Simulation summary

Sb₂SSeI₂ in Pmn2₁, neutral interstitial hydrogen, 24-atom simulation cell, with respect to the elemental phases; MACE-MPA-0+D3(BJ) (machine-learned potential); formation enthalpy: 0.27 eV